formula & space group & case & theory & result & lab value \\
\hline
cubic Co$_2$Zr & Fd$\bar{3}$m & - & PBEsol & a-axis length 6.796 Å & a = 6.935 Å (MgCu2 type) \\
trigonal ordered Sn$_{0.5}$Si$_{0.125}$Ge$_{0.375}$ & P3m1 & - & r2SCAN & a-axis length 4.306 Å; c-axis lattice parameter 14.12 Å & - \\
monoclinic HfN$_3$Ti$_2$ & P2/m & oxygen substituting for nitrogen ($\mathrm{O_{N}}$) (site 4 of 4), substitution level 1/12 & PBE & a-axis length 5.351 Å; unit-cell parameter b 3.095 Å; c-axis lattice parameter 7.556 Å; average bond length at the dopant site (6 nearest neighbors) 2.250 Å; lattice volume change on a per-atom basis 0.295 % & - \\
orthorhombic GeSiW & Cmmm & antimony substituting for silicon ($\mathrm{Sb_{Si}}$), substitution level 1/12 & LDA & a-axis length 4.602 Å; unit-cell parameter b 8.016 Å; c-axis lattice parameter 4.602 Å; average bond length at the dopant site (10 nearest neighbors) 2.742 Å; lattice volume change on a per-atom basis 1.929 % & - \\